1. Au1 La1 Si3 Y1 in Fmmm, No. 69, cadmium replacing gold, site fraction 1/4: vdW-DF-C09 (remark: doubtful: it includes the strain energy of another functional's geometry) energy of substitution 1.57 eV
2. Au3 S1 Se3 Ta1 in R3m, No. 160: WC (remark: doubtful: it includes the strain energy of another functional's geometry) energy of mixing ΔE_mix (reference states: Au3TaSe4 and Au3TaS4, both in space group P-43m) -3.438 meV/atom
3. LuZn12 in C2/m, Ga substituting for Zn (10-fold site), 1 in 24: r²SCAN electronic DOS in a window of about ±0.4 eV centered on the Fermi energy 0.197 states/eV per atom
4. In1 La3 Ru1 in R3c, No. 161: r²SCAN electronic DOS in a window of about ±0.4 eV centered on the Fermi energy 0.734 states/eV per atom
5. Al4 Pt2 Rh1 in R-3m, No. 166: GGA-PBEsol mean atomic volume 15.0 Å³/atom
6. Cd2 Mg1 Se4 Zn1 in P-42m, No. 111, neutral magnesium on the zinc site, relative to the pure elements, supercell of 32 atoms: GGA-PBEsol ΔEf -1.14 eV
7. Ge2 Se1 Te1 in Pmc21, No. 26, 2D form, 2L: MS2 (remark: doubtful) VBM depth below vacuum 4.25 eV
8. As1 Ba2 Bi1 Cd1(100) surface in Cmc21, No. 36, 4.7 Å thick film: HSE VBM depth below vacuum 2.70 eV
9. As1 P1, silicon replacing arsenic in a sheet, site fraction 1/24: r²SCAN calculated largest energy gap near the Fermi level 1.191 eV, calculated E_gap (HOMO-LUMO) 0.000 eV
10. Fe4 Ni1 Pt1(110) surface in Pmmm, No. 47, 4.2 Å thick film: HSE magnetic moment per atom 2.38 μB/atom
11. Ge1 S2 in P42/nmc, No. 137, magnesium replacing germanium, site fraction 1/8: rev-vdW-DF2 (remark: doubtful) energy of substitution -0.23 eV
12. La1 Mg1 N1 S1 in Pmc21, No. 26: GGA-PBEsol mean atomic volume 19.3 Å³/atom
13. Cl5 Cs2 Ni1 in I4mm, No. 107, neutral chlorine vacancy (site 2 of 2), 32-site supercell: WC net spin magnetization integrated over the cell 5.047 Bohr magnetons, maximum site-projected spin moment 1.496 Bohr magnetons
14. Cd2 Mg2 S5 Zn1(100) surface in Imm2, No. 44, 4.0 Å thick film: r²SCAN+D3(BJ)-ATM VBM depth below vacuum 6.34 eV
15. Ti2Ta2Co4Al5Ni3 in Cm: MACE-MPA-0 (machine-learned potential) bulk modulus 148 GPa
16. Cd3Hg2SeTe4 in Imm2, (100) surface, 4.6 Å film: PBEsol+D3(BJ) (remark: doubtful: it includes the strain energy of another functional's geometry) E_surf 0.46 J/m^2
17. Pd6 Ta1 V1 in P4/mmm, No. 123, zirconium replacing tantalum, site fraction 1/4: WC electronic DOS in a window of about ±0.4 eV centered on the Fermi energy 0.703 states/eV per atom, net spin magnetization integrated over the cell 8.023 Bohr magnetons, maximum site-projected spin moment 1.955 Bohr magnetons
18. Hf4 Rh3 Zn1 in I4/mmm, No. 139: HSE electronic DOS in a window of about ±0.2 eV centered on the Fermi energy 0.405 states/eV per atom
19. Mg2 Pd3 Zn4(010) surface in C2/m, No. 12, 3.9 Å thick film: optB88-vdW electronic DOS in a window of about ±0.2 eV centered on the Fermi energy 0.378 states/eV per atom
20. Ag1 Cu3 Ga4 Pt8 in Immm, No. 71: PET-OMAD-S (machine-learned potential) mean atomic volume 14.1 Å³/atom
21. Rb2ScAlF4Cl4 in I4/mmm: PET-MAD-S 1.6 (machine-learned potential) formation energy -3.05 eV/atom
22. MoO3-II in P21/m, No. 11, phosphorus replacing molybdenum, P doping level: 25%: PBEsol+SOC net spin magnetization integrated over the cell 1 Bohr magnetons, maximum site-projected spin moment 0.500 Bohr magnetons, largest orbital moment magnitude on any atom 0.002 Bohr magnetons
23. PdCoSb4 in P21/c: rVV10 mean atomic volume 22.8 Å³/atom
24. tetragonal WO3 in P4/ncc, No. 130, indium replacing tungsten, In doping level: 25%: GGA-PBEsol calculated E_gap (HOMO-LUMO) 0.000 eV
25. Sn5Ge9Si2 in Cm, neutral Sn vacancy (site 5 of 5), 48-atom cell: DFT-LDA electronic DOS in a window of about ±0.4 eV centered on the Fermi energy 0.177 states/eV per atom
26. NiSe in P-3m1, sheet, 2 layers: PBEsol+DMFT largest screened d-shell local moment in the paramagnetic phase 0.109 Bohr magnetons, largest unscreened (instantaneous) d-shell local moment 1.077 Bohr magnetons, m*/m_band 1.341
27. Ni4 Ru1(001) surface in Immm, No. 71, 12.4 Å thick film: r²SCAN-L WF 4.20 eV
28. Al1 Fe1 Mn1 W1 in F-43m, No. 216: r²SCAN lattice parameter a 5.817 angstrom
29. Ge1 Mn2(10-10) surface in P63/mmc, No. 194, 10.7 Å thick film: r²SCAN electronic DOS in a window of about ±0.2 eV centered on the Fermi energy 0.572 states/eV per atom, spin polarization near EF -3.51 %, maximum site-projected spin moment 3.850 Bohr magnetons
30. MgLa2ZrO6 in P21/c: TM calculated bandgap 4.39 eV
31. beta1-Ni3Si, zinc replacing nickel, site fraction 1/24: HSE energy of substitution 0.05 eV
32. Rh1 Ru5 in C2/m, No. 12: r²SCAN mean atomic volume 13.5 Å³/atom